First-principles data

r2SCAN+rVV10 predicts that the etch step (*Si)2SiCl2 + HCl(g) → (*Si)SiCl3 + *SiH (HCl breaking the Si-Si back bond; once the site has reacted with 1 HCl) on Si(100)-(2×1), with one Cl on each dimer atom (1.18 nm² cell) (remark: not checked against measurements; includes the strain of a crowded layer) has a pre-reaction adsorption energy, negative for a bound state of -0.19 eV and an energy of the product relative to the separated reactants of -0.63 eV. HSE06-D3(BJ)//r2SCAN+rVV10 with a ωB97M-V cluster correction predicts that the reaction Ge2H6(g) → Ge2H5* + H* (dissociative adsorption) at two bonded surface atoms (bare Ge and bare Ge) on otherwise H-passivated Ge(110) surface (surface cell area 1.36 nm²) (remark: not checked against measurements) has an adsorption energy prior to reaction, negative for binding of -0.53 eV and an E(product) − E(separated reactants) of -1.97 eV.